B19 AuCd, (001) single crystal, transport along [010], fully diffuse surface scattering (p = 0); r2SCAN + a Boltzmann size-effect model (remark: not checked against measurements; its bulk resistivity comes from a calculation that missed its lab check); thin-film resistivity at 295 K (5 nm thick) 14.7 μΩ cm; thin-film resistivity at 295 K (10 nm thick) 11.9 μΩ cm; thin-film resistivity at 295 K (20 nm thick) 10.1 μΩ cm
PdCd (space group P4/mmm), (110) top surface, current along [001], single crystal with fully diffuse surfaces; r2SCAN + a Boltzmann size-effect model (remark: not checked against measurements; its bulk resistivity comes from a calculation that missed its lab check); thin-film resistivity at 295 K (5 nm thick) 6.37 μΩ cm; thin-film resistivity at 295 K (10 nm thick) 4.76 μΩ cm; thin-film resistivity at 295 K (20 nm thick) 3.72 μΩ cm
NbPd2 (space group #71), (110)-oriented single crystal, current in the (110) plane at 90° to [1-10], completely diffuse boundary scattering at the surfaces; r2SCAN + a Boltzmann size-effect model (remark: not checked against measurements; its bulk resistivity comes from a calculation that missed its lab check); thin-film resistivity at 295 K (5 nm thick) 35.9 μΩ cm; thin-film resistivity at 295 K (10 nm thick) 28.2 μΩ cm; thin-film resistivity at 295 K (20 nm thick) 24.3 μΩ cm
Li5Ni3N3 (space group #189), (10-11) single crystal, transport along [-12-10], fully diffuse surface scattering (p = 0); r2SCAN + a Boltzmann size-effect model (remark: not checked against measurements; its bulk resistivity comes from a calculation that missed its lab check); thin-film resistivity at 295 K (5 nm thick) 680 μΩ cm; thin-film resistivity at 295 K (10 nm thick) 357 μΩ cm; thin-film resistivity at 295 K (20 nm thick) 196 μΩ cm
L12 PdCu3 (space group #221), Fuchs–Sondheimer p = 0, no grain-boundary scattering, averaged over orientations; r2SCAN + a Boltzmann size-effect model (remark: not checked against measurements; its bulk resistivity comes from a calculation that missed its lab check); thin-film resistivity at 295 K (5 nm thick) 9.87 μΩ cm; thin-film resistivity at 295 K (10 nm thick) 6.60 μΩ cm; thin-film resistivity at 295 K (20 nm thick) 4.76 μΩ cm; thin-film resistivity at 295 K (50 nm thick) 3.54 μΩ cm
Re2C (space group #194), (11-20) single crystal, transport along [1-100], fully diffuse surface scattering (p = 0); r2SCAN + a Boltzmann size-effect model (remark: not checked against measurements; its bulk resistivity comes from a calculation that missed its lab check); thin-film resistivity at 295 K (5 nm thick) 24.8 μΩ cm; thin-film resistivity at 295 K (10 nm thick) 18.4 μΩ cm; thin-film resistivity at 295 K (20 nm thick) 14.8 μΩ cm
Pd2In3 (space group #164), (10-11)-oriented single crystal, current in the (10-11) plane at 90° to [-12-10], completely diffuse boundary scattering at the surfaces; r2SCAN + a Boltzmann size-effect model (remark: not checked against measurements; its bulk resistivity comes from a calculation that missed its lab check); thin-film resistivity at 295 K (5 nm thick) 30.9 μΩ cm; thin-film resistivity at 295 K (10 nm thick) 21.2 μΩ cm; thin-film resistivity at 295 K (20 nm thick) 15.7 μΩ cm
NiAs-type CuSn, (10-11) single crystal, transport along [-12-10], fully diffuse surface scattering (p = 0); r2SCAN + a Boltzmann size-effect model (remark: not checked against measurements; its bulk resistivity comes from a calculation that missed its lab check); thin-film resistivity at 295 K (5 nm thick) 14.0 μΩ cm; thin-film resistivity at 295 K (10 nm thick) 9.86 μΩ cm; thin-film resistivity at 295 K (20 nm thick) 7.62 μΩ cm
Nb2SnC MAX phase (space group #194), Fuchs–Sondheimer p = 0, no grain-boundary scattering, averaged over orientations; r2SCAN + a Boltzmann size-effect model (remark: not checked against measurements; its bulk resistivity comes from a calculation that missed its lab check); thin-film resistivity at 295 K (5 nm thick) 32.1 μΩ cm; thin-film resistivity at 295 K (10 nm thick) 25.7 μΩ cm; thin-film resistivity at 295 K (20 nm thick) 22.4 μΩ cm; thin-film resistivity at 295 K (50 nm thick) 20.6 μΩ cm
CaPd2P2 (space group #139), (111) single crystal, transport along [1-10], fully diffuse surface scattering (p = 0); r2SCAN + a Boltzmann size-effect model (remark: not checked against measurements; its bulk resistivity comes from a calculation that missed its lab check); thin-film resistivity at 295 K (5 nm thick) 47.8 μΩ cm; thin-film resistivity at 295 K (10 nm thick) 39.3 μΩ cm; thin-film resistivity at 295 K (20 nm thick) 34.9 μΩ cm
YCo2B2 (space group I4/mmm), averaged over orientations, single crystal with fully diffuse surfaces; PBEsol + a Boltzmann size-effect model (remark: not checked against measurements; its bulk resistivity comes from a calculation that missed its lab check); thin-film resistivity at 295 K (5 nm thick) 26.7 μΩ cm; thin-film resistivity at 295 K (10 nm thick) 19.6 μΩ cm; thin-film resistivity at 295 K (20 nm thick) 15.7 μΩ cm; thin-film resistivity at 295 K (50 nm thick) 13.4 μΩ cm
CsCl-type CuBe, Fuchs–Sondheimer p = 0, no grain-boundary scattering, averaged over orientations; RPBE + a Boltzmann size-effect model (remark: not checked against measurements; its bulk resistivity comes from a calculation that missed its lab check); thin-film resistivity at 295 K (5 nm thick) 10.5 μΩ cm; thin-film resistivity at 295 K (10 nm thick) 7.57 μΩ cm; thin-film resistivity at 295 K (20 nm thick) 5.96 μΩ cm; thin-film resistivity at 295 K (50 nm thick) 4.98 μΩ cm
Li2PtGa (space group #216), (001)-oriented single crystal, current in the (001) plane at 90° to [110], completely diffuse boundary scattering at the surfaces; r2SCAN + a Boltzmann size-effect model (remark: not checked against measurements; its bulk resistivity comes from a calculation that missed its lab check); thin-film resistivity at 295 K (5 nm thick) 18.6 μΩ cm; thin-film resistivity at 295 K (10 nm thick) 13.7 μΩ cm; thin-film resistivity at 295 K (20 nm thick) 11.0 μΩ cm
Ti2SnC MAX phase (space group P63/mmc), (0001) top surface, current in that plane and perpendicular to [11-20], single crystal with fully diffuse surfaces; r2SCAN + a Boltzmann size-effect model (remark: not checked against measurements; its bulk resistivity comes from a calculation that missed its lab check); thin-film resistivity at 295 K (5 nm thick) 15.3 μΩ cm; thin-film resistivity at 295 K (10 nm thick) 13.2 μΩ cm; thin-film resistivity at 295 K (20 nm thick) 12.0 μΩ cm
Al5Mo (space group R-3c), averaged over orientations, single crystal with fully diffuse surfaces; RPBE + a Boltzmann size-effect model (remark: not checked against measurements; its bulk resistivity comes from a calculation that missed its lab check); thin-film resistivity at 295 K (5 nm thick) 43.8 μΩ cm; thin-film resistivity at 295 K (10 nm thick) 33.2 μΩ cm; thin-film resistivity at 295 K (20 nm thick) 27.5 μΩ cm; thin-film resistivity at 295 K (50 nm thick) 24.1 μΩ cm
AuCu3-type YSn3 (space group Pm-3m), (001) top surface, current in that plane and perpendicular to [100], single crystal with fully diffuse surfaces; r2SCAN + a Boltzmann size-effect model (remark: not checked against measurements; its bulk resistivity comes from a calculation that missed its lab check; the phonons aren't converged); thin-film resistivity at 295 K (5 nm thick) 38.1 μΩ cm; thin-film resistivity at 295 K (10 nm thick) 32.8 μΩ cm; thin-film resistivity at 295 K (20 nm thick) 30.3 μΩ cm
Ni3Sb (space group #59), (010) top surface, current along [100], single crystal, fully diffuse surfaces, setting with a < b; r2SCAN + a Boltzmann size-effect model (remark: not checked against measurements; its bulk resistivity comes from a calculation that missed its lab check); thin-film resistivity at 295 K (5 nm thick) 14.6 μΩ cm; thin-film resistivity at 295 K (10 nm thick) 11.7 μΩ cm; thin-film resistivity at 295 K (20 nm thick) 10.2 μΩ cm
half-Heusler MgCuSn, Fuchs–Sondheimer p = 0, no grain-boundary scattering, averaged over orientations; PBEsol + a Boltzmann size-effect model (remark: not checked against measurements; its bulk resistivity comes from a calculation that missed its lab check); thin-film resistivity at 295 K (5 nm thick) 14.9 μΩ cm; thin-film resistivity at 295 K (10 nm thick) 10.4 μΩ cm; thin-film resistivity at 295 K (20 nm thick) 7.96 μΩ cm; thin-film resistivity at 295 K (50 nm thick) 6.39 μΩ cm
MgIn (space group #123), (100) single crystal, transport along [010], fully diffuse surface scattering (p = 0); r2SCAN + a Boltzmann size-effect model (remark: not checked against measurements; its bulk resistivity comes from a calculation that missed its lab check); thin-film resistivity at 295 K (5 nm thick) 9.24 μΩ cm; thin-film resistivity at 295 K (10 nm thick) 7.13 μΩ cm; thin-film resistivity at 295 K (20 nm thick) 6.04 μΩ cm
ZrIr (space group #63), (101) single crystal, transport along [10-1], fully diffuse surface scattering (p = 0); r2SCAN + a Boltzmann size-effect model (remark: not checked against measurements; its bulk resistivity comes from a calculation that missed its lab check); thin-film resistivity at 295 K (5 nm thick) 31.9 μΩ cm; thin-film resistivity at 295 K (10 nm thick) 22.6 μΩ cm; thin-film resistivity at 295 K (20 nm thick) 17.3 μΩ cm
Pd2Be (space group #139), Fuchs–Sondheimer p = 0, no grain-boundary scattering, averaged over orientations; r2SCAN + spin-orbit coupling + a Boltzmann size-effect model (remark: not checked against measurements; its bulk resistivity comes from a calculation that missed its lab check); thin-film resistivity at 295 K (5 nm thick) 11.7 μΩ cm; thin-film resistivity at 295 K (10 nm thick) 7.99 μΩ cm; thin-film resistivity at 295 K (20 nm thick) 5.89 μΩ cm; thin-film resistivity at 295 K (50 nm thick) 4.48 μΩ cm
B19 MoRh, (010)-oriented single crystal, current in the (010) plane at 90° to [100], completely diffuse boundary scattering at the surfaces; PBEsol + a Boltzmann size-effect model (remark: not checked against measurements; its bulk resistivity comes from a calculation that missed its lab check; the lattice has imaginary phonons at 295 K in one or more functionals); thin-film resistivity at 295 K (5 nm thick) 18.1 μΩ cm; thin-film resistivity at 295 K (10 nm thick) 14.6 μΩ cm; thin-film resistivity at 295 K (20 nm thick) 12.8 μΩ cm
beta1-PdZn, (101)-oriented single crystal, current in the (101) plane at 90° to [010], completely diffuse boundary scattering at the surfaces; r2SCAN + a Boltzmann size-effect model (remark: not checked against measurements; its bulk resistivity comes from a calculation that missed its lab check); thin-film resistivity at 295 K (5 nm thick) 9.30 μΩ cm; thin-film resistivity at 295 K (10 nm thick) 6.66 μΩ cm; thin-film resistivity at 295 K (20 nm thick) 5.16 μΩ cm
Ta3AlC2 MAX phase, (10-10) single crystal, transport along [-12-10], fully diffuse surface scattering (p = 0); r2SCAN + a Boltzmann size-effect model (remark: not checked against measurements; its bulk resistivity comes from a calculation that missed its lab check); thin-film resistivity at 295 K (5 nm thick) 81.1 μΩ cm; thin-film resistivity at 295 K (10 nm thick) 55.6 μΩ cm; thin-film resistivity at 295 K (20 nm thick) 40.9 μΩ cm
D8m W5Si3, (110) single crystal, transport along [001], fully diffuse surface scattering (p = 0); r2SCAN + a Boltzmann size-effect model (remark: not checked against measurements; its bulk resistivity comes from a calculation that missed its lab check); thin-film resistivity at 295 K (5 nm thick) 69.3 μΩ cm; thin-film resistivity at 295 K (10 nm thick) 61.4 μΩ cm; thin-film resistivity at 295 K (20 nm thick) 57.6 μΩ cm
Ta3B2 (space group #127), (101) single crystal, transport along [010], fully diffuse surface scattering (p = 0); r2SCAN + a Boltzmann size-effect model (remark: not checked against measurements; its bulk resistivity comes from a calculation that missed its lab check); thin-film resistivity at 295 K (5 nm thick) 34.4 μΩ cm; thin-film resistivity at 295 K (10 nm thick) 23.3 μΩ cm; thin-film resistivity at 295 K (20 nm thick) 17.1 μΩ cm
Cu2Al3 (space group #164), Fuchs–Sondheimer p = 0, no grain-boundary scattering, averaged over orientations; RPBE + a Boltzmann size-effect model (remark: not checked against measurements; its bulk resistivity comes from a calculation that missed its lab check); thin-film resistivity at 295 K (5 nm thick) 20.6 μΩ cm; thin-film resistivity at 295 K (10 nm thick) 15.0 μΩ cm; thin-film resistivity at 295 K (20 nm thick) 11.8 μΩ cm; thin-film resistivity at 295 K (50 nm thick) 9.89 μΩ cm
TaPd2 (space group #71), (111)-oriented single crystal, current in the (111) plane at 90° to [1-10], completely diffuse boundary scattering at the surfaces; r2SCAN + a Boltzmann size-effect model (remark: not checked against measurements; its bulk resistivity comes from a calculation that missed its lab check); thin-film resistivity at 295 K (5 nm thick) 52.1 μΩ cm; thin-film resistivity at 295 K (10 nm thick) 40.7 μΩ cm; thin-film resistivity at 295 K (20 nm thick) 34.6 μΩ cm
CaPd5 (space group #191), (0001) single crystal, transport along [11-20], fully diffuse surface scattering (p = 0); r2SCAN + a Boltzmann size-effect model (remark: not checked against measurements; its bulk resistivity comes from a calculation that missed its lab check); thin-film resistivity at 295 K (5 nm thick) 27.2 μΩ cm; thin-film resistivity at 295 K (10 nm thick) 24.7 μΩ cm; thin-film resistivity at 295 K (20 nm thick) 23.3 μΩ cm
YCo2Si2 (space group #139), (100)-oriented single crystal, current in the (100) plane at 90° to [010], completely diffuse boundary scattering at the surfaces; r2SCAN + a Boltzmann size-effect model (remark: not checked against measurements; its bulk resistivity comes from a calculation that missed its lab check); thin-film resistivity at 295 K (5 nm thick) 15.5 μΩ cm; thin-film resistivity at 295 K (10 nm thick) 11.8 μΩ cm; thin-film resistivity at 295 K (20 nm thick) 9.81 μΩ cm
LuIr3B2 (space group #191), (0001)-oriented single crystal, current in the (0001) plane at 90° to [11-20], completely diffuse boundary scattering at the surfaces; RPBE + a Boltzmann size-effect model (remark: not checked against measurements; its bulk resistivity comes from a calculation that missed its lab check; the phonons aren't converged; the lattice has imaginary phonons at 295 K in one or more functionals); thin-film resistivity at 295 K (5 nm thick) 142 μΩ cm; thin-film resistivity at 295 K (10 nm thick) 129 μΩ cm; thin-film resistivity at 295 K (20 nm thick) 122 μΩ cm
W (space group #229), (110) single crystal, transport along [1-11], fully diffuse surface scattering (p = 0); r2SCAN + a Boltzmann size-effect model; thin-film resistivity at 295 K (5 nm thick) 9.60 μΩ cm; thin-film resistivity at 295 K (10 nm thick) 7.59 μΩ cm; thin-film resistivity at 295 K (20 nm thick) 6.37 μΩ cm